Computed values

Within r2SCAN+rVV10, CoPtCu6 intermetallic in P-6m2 (lattice fixed to that of CoPtNi6) is found to have a D(E) averaged from about 0.2 eV below to about 0.2 eV above E_F of 0.519 states/eV per atom, a spin polarization near the Fermi level of -39.06 % and a maximum site-projected spin moment of 1.848 Bohr magnetons. MgCo2F6 in P-31m was studied in vdW-DF-cx (remark: doubtful: it includes the strain energy of another functional's geometry), where its E_form equals -2.3 eV per atom. Within optPBE-vdW, Mg2Y3 in P4/mmm (at 1.5 GPa) is found to have a reflectance at 589 nm of 56.76 %, a 589 nm refractive index of 2.738, a k (589 nm) of 3.369 and a k (193 nm) of 2.147. Within rVV10, hafnium tantalum tungsten sulfide (Hf2TaWS8) in P3m1 is found to have an E_form of -1.2 eV per atom.